Q: What does ωB97M-V on a saddle from the learned potential OrbMol-v2 give for the oxidative addition reaction CuCl + SiH₂Cl₂ → Cu(SiH₂Cl)Cl₂ in the gas phase (remark: not checked against measurements; DFT didn't confirm this saddle)?
A: The electronic energy of the singlet transition state relative to the separated reactants is 10.5 kJ/mol.

Q: What does PBE0-D3(BJ) on a saddle from the learned potential OrbMol-v2 give for the gas-phase ligand exchange Rh(hfac)(CO)2 + Al(CH3)3 → Rh(CH3)(CO)2 + Al(hfac)(CH3)2 (hfac: hexafluoroacetylacetonate) (remark: not checked against measurements; DFT didn't confirm this saddle)?
A: The electronic energy of the transition structure in step 2 of the 2-step singlet mechanism referenced to the isolated reactants is -76.0 kJ/mol.

Task: estimate the PW6B95-D3(BJ) on a saddle from the learned potential OrbMol-v2 result for the abstraction reaction GeCl₂ + CH₃ → GeCl + CH₃Cl in the gas phase (remark: not checked against measurements; DFT didn't confirm this saddle).
Answer: ΔE_el(TS) vs. isolated reactants for the S = 1/2 path 66.0 kJ/mol

Task: estimate the PBE0-D3(BJ) on a saddle from the learned potential OrbMol-v2 result for ZrF₄ + SiCl₂ → Zr(SiCl₂F)F₃ (insertion, gas phase) (remark: not checked against measurements; DFT didn't confirm this saddle).
Answer: electronic energy of the transition structure in step 2 of the 2-step singlet mechanism referenced to the isolated reactants -53.3 kJ/mol